When hydrogen interstitial close to the amorphous HfO2/amorphous SiO2 interface (depth of 3.4 Å in amorphous SiO2 from interface 1, 1 O neighbor(s) in charge state +1, 1 Si neighbor(s) in charge state -1) is calculated with HISS (remark: one site in one model; shallow levels aren't counted), the stable charge with the Fermi level at the VBM of amorphous HfO2 is 1 e and the stable charge with the Fermi level at the CBM of amorphous HfO2 is -1 e.